{"formula": "Rb2CuTaSe4", "sg": "Fddd", "xc": "r²SCAN+rVV10", "averaged Rb self-IFC [N/m]": 24, "averaged Cu self-IFC [N/m]": 75, "averaged Ta self-IFC [N/m]": 387, "averaged Se self-IFC [N/m]": 126}
{"formula": "Pd7Se4", "sg": "P21212", "xc": "r2SCAN", "averaged Pd self-IFC [N/m]": 116, "averaged Se self-IFC [N/m]": 149}
{"formula": "NiCoCrO4", "sg": "P4122", "xc": "r²SCAN+U", "averaged Ni self-IFC [N/m]": 233, "averaged Co self-IFC [N/m]": 240, "averaged Cr self-IFC [N/m]": 360, "averaged O self-IFC [N/m]": 214}
{"formula": "ethylene glycol (C2H6O2)", "xc": "r²SCAN+rVV10", "averaged C self-IFC [N/m]": 817, "averaged H self-IFC [N/m]": 235, "averaged O self-IFC [N/m]": 489}
{"formula": "MgZnGe2O6", "sg": "C2/c", "xc": "r2SCAN", "averaged Mg self-IFC [N/m]": 170, "averaged Zn self-IFC [N/m]": 144, "averaged Ge self-IFC [N/m]": 578, "averaged O self-IFC [N/m]": 267}
{"formula": "orthorhombic bismuth orthovanadate", "xc": "r2SCAN", "averaged Bi self-IFC [N/m]": 134, "averaged V self-IFC [N/m]": 713, "averaged O self-IFC [N/m]": 211}
{"formula": "Co(VO)2(PO4)2", "sg": "P21/c", "xc": "r²SCAN+U", "averaged Co self-IFC [N/m]": 184, "averaged V self-IFC [N/m]": 488, "averaged P self-IFC [N/m]": 977, "averaged O self-IFC [N/m]": 335}
{"formula": "BaSr3Zr4O12", "sg": "Pm", "xc": "r2SCAN", "averaged Ba self-IFC [N/m]": 126, "averaged Sr self-IFC [N/m]": 94, "averaged Zr self-IFC [N/m]": 350, "averaged O self-IFC [N/m]": 162}
{"formula": "YRh4B4", "sg": "P42/nmc", "xc": "r2SCAN", "averaged Y self-IFC [N/m]": 110, "averaged Rh self-IFC [N/m]": 209, "averaged B self-IFC [N/m]": 144}
{"formula": "baddeleyite-type niobium oxynitride", "xc": "r2SCAN", "averaged Nb self-IFC [N/m]": 409, "averaged O self-IFC [N/m]": 215, "averaged N self-IFC [N/m]": 285}
{"formula": "Cr2F7", "sg": "Imma", "xc": "r²SCAN+U", "averaged Cr self-IFC [N/m]": 506, "averaged F self-IFC [N/m]": 164}
{"formula": "BaSr2CoO5", "sg": "I4/mcm", "xc": "r²SCAN+U", "averaged Ba self-IFC [N/m]": 86, "averaged Sr self-IFC [N/m]": 112, "averaged Co self-IFC [N/m]": 471, "averaged O self-IFC [N/m]": 147}
{"formula": "ammonium tetrafluoroaluminate", "sg": "P42/mbc", "xc": "r²SCAN+rVV10", "averaged N self-IFC [N/m]": 1047, "averaged H self-IFC [N/m]": 263, "averaged Al self-IFC [N/m]": 407, "averaged F self-IFC [N/m]": 157}
{"formula": "Sr2PtN2", "sg": "I4/mmm", "xc": "r2SCAN", "averaged Sr self-IFC [N/m]": 95, "averaged Pt self-IFC [N/m]": 269, "averaged N self-IFC [N/m]": 171}
{"formula": "Li8NbO6", "sg": "P-1", "xc": "r2SCAN", "averaged Li self-IFC [N/m]": 91, "averaged Nb self-IFC [N/m]": 406, "averaged O self-IFC [N/m]": 171}
{"formula": "Li4(BH4)(NH2)3", "sg": "I213", "xc": "r2SCAN", "averaged Li self-IFC [N/m]": 66, "averaged B self-IFC [N/m]": 510, "averaged N self-IFC [N/m]": 533, "averaged H self-IFC [N/m]": 208}